ZnO, Ga_Zn–Li_Zn complex, charge 0, atom: Li with 4 O at 1.95 to 2.06 Å, part of the defect / r2SCAN ΔSCF (remark: such values missed their lab check, which had only other elements) / Li 1s binding energy minus that of lithium substituting for zinc in charge state -1: 0.53 eV / initial-state term of ΔEB(Li 1s) (reference: Li on the Zn site, defect charge -1): 0.51 eV / final-state contribution to the Li 1s core-level shift relative to Li on the Zn site in charge state -1: 0.02 eV
monoclinic InGaZnO4 (P2/m), Li_Zn–Sn_Ga complex, Ga and Zn ordered in rows, charge 0, atom: Li with 5 O at 1.92 to 2.47 Å, part of the defect / HSE06 ΔSCF on r2SCAN geometries (remark: such values missed their lab check, which had only other elements) / Li 1s binding energy minus that of lithium substituting for zinc in charge state -1: 0.53 eV